- HgCd$_{2}$S$_{2}$Se(010) surface (space group Cm), 8.3 Å thick film: r2SCAN calculated smallest direct gap 1.575 eV
- ordered Si$_{0.5}$Ge$_{0.5}$(11$\bar{2}$0) surface (space group R$\bar{3}$m), hydrogen-terminated film, 3.9 Å thick: PBEsol calculated smallest direct gap 2.048 eV